Simulation summary

P2I3Cl11 in Cm
functional: r2SCAN+D4
formation enthalpy: -0.56 eV per atom